Formula, Symmetry, Functional, Result
FeI3Cl4, Imm2, r2SCAN+U+rVV10 shifted to the HSE06 gap, real part of the refractive index for E ∥ a at 589 nm 1.89; RI at 589 nm (along b) 2.64; refractive index for 589 nm light polarised parallel to the c-axis 2.47
TaSc3O7, C2221, r2SCAN shifted to the HSE06 gap, real part of the refractive index for E ∥ a at 589 nm 2.14; RI at 589 nm (along b) 2.16; refractive index for 589 nm light polarised parallel to the c-axis 2.07
LiSrBrCl2, P21/m, r2SCAN+rVV10 shifted to the HSE06 gap, principal index of refraction at λ = 589 nm with vibration direction 24° from c 1.69; RI at 589 nm (along b) 1.71; index of refraction at 589 nm along a principal axis tilted 38° from a 1.71
ZrHf2Ca3N6, C2/m, r2SCAN shifted to the HSE06 gap, index of refraction at 589 nm for light polarized perpendicular to the ab-plane 3.04; real part of the refractive index for E ∥ a at 589 nm 3.22; RI at 589 nm (along b) 3.22
KIrAsO6, P312, r2SCAN shifted to the HSE06 gap, n(E ⊥ c) at 589 nm 2.59; refractive index for 589 nm light polarised parallel to the c-axis 2.11
Al4CdAs4Se, R3m, r2SCAN shifted to the HSE06 gap, n(E ⊥ c) at 589 nm 3.03; refractive index for 589 nm light polarised parallel to the c-axis 3.10
C6H10N4O, P-1, r2SCAN+rVV10 shifted to the HSE06 gap, principal index of refraction at λ = 589 nm with vibration direction 46° from c 1.46; refractive index at 589 nm in a direction 28° from the b axis 1.67; index of refraction at 589 nm along a principal axis tilted 30° from a 1.82
PS3F, Pc, r2SCAN+rVV10 shifted to the HSE06 gap, index of refraction at 589 nm almost perpendicular to the ab-plane 2.12; RI at 589 nm (along b) 2.20; index of refraction at 589 nm along a principal axis tilted 9° from a 2.20
ZnCuTl2F6, I4/mmm, r2SCAN shifted to the HSE06 gap, n(E ⊥ c) at 589 nm 1.84; refractive index for 589 nm light polarised parallel to the c-axis 1.77
Fe3Mn3BaO11, Cmcm, r2SCAN+U shifted to the HSE06 gap, real part of the refractive index for E ∥ a at 589 nm 2.64; RI at 589 nm (along b) 2.67; refractive index for 589 nm light polarised parallel to the c-axis 2.49
KPuSe4, P4/nbm, r2SCAN+rVV10 shifted to the HSE06 gap, n(E ⊥ c) at 589 nm 2.91; refractive index for 589 nm light polarised parallel to the c-axis 2.35
Sc7CoBr12, R-3, r2SCAN+rVV10 shifted to the HSE06 gap, n(E ⊥ c) at 589 nm 2.15; refractive index for 589 nm light polarised parallel to the c-axis 2.19